When Ba1 Be2 Ge2 O7 (space group Pmn21, #31) is calculated with r²SCAN, the barium electric field gradient (Vzz) is -2.68 ×10²¹ V/m², the EFG asymmetry parameter η at the Ba site is 0.63, the unsigned quadrupole coupling constant (QCC) of Ba is 15.3 MHz, the maximum barium nuclear quadrupole resonance (NQR) frequency is 8.14 MHz, the beryllium electric field gradient (Vzz) is -0.21 ×10²¹ V/m² and the EFG asymmetry parameter η at the Be site is 0.54.

When Hf4SnS8 (space group R-3m) is calculated with r²SCAN, the ħω_p (intraband, unscreened) is 2.82 eV, the smallest principal Drude plasma energy ħω_p is 0.51 eV, the first (lowest) plasmon energy is 1.34 eV, the transparency window width above the plasmon energy is 0.00 eV, the solar absorptivity of the opaque material is 68 % and the fraction of daylight transmitted by a 10-nm-thick film is 77 %.